Simulation summary

monoclinic F5 Fe1 Mo1 (C2/c) was studied in r²SCAN+U, where its m_h* (∥ b) equals 7.2 m0 and its hole effective mass along c equals 11 m0.

Within r²SCAN+rVV10, tetragonal Ag1 Fr5 O2 Se1 (P4/mmm) is found to have a valence-band hole effective mass within the ab plane of 1.1 m0.

orthorhombic Co1 Cs1 F6 Pd1 (Imma) was studied in r²SCAN+U, where its m_h* (∥ b) equals 1.2 m0, its hole effective mass along c equals 16 m0 and its m_h* along a equals 33 m0.

KTlMg2F6 (P4/mmm) was studied in r2SCAN, where its valence-band hole effective mass within the ab plane equals 1.0 m0.

Within r²SCAN+U, rhombohedral Ca1 Ni1 O8 Se2 (R-3) is found to have a valence-band hole effective mass within the ab plane of 3.1 m0 and a hole effective mass along c of 12 m0.

monoclinic F4 V1 (C2/c) was studied in r²SCAN+U+rVV10, where its hole effective mass at 3° from the normal to the ab plane equals 3.0 m0 and its hole effective mass m_h* at 3° from [100] equals 31 m0.

Within r2SCAN, Ba2Sc2O5 (Ima2) is found to have a hole effective mass along c of 0.62 m0 and a m_h* (∥ b) of 1.4 m0.

monoclinic Bi2 Hg1 O4 (C2/m) was studied in r²SCAN+rVV10, where its effective hole mass along a direction tilted 10° from the normal to the b–c plane equals 0.95 m0, its m_h* (∥ b) equals 1.4 m0 and its m_h at 10° to [001] equals 1.5 m0.